First-principles data

[r2SCAN] Ca5PtAg2 in Pbam: V/N = 28.7 Å3/atom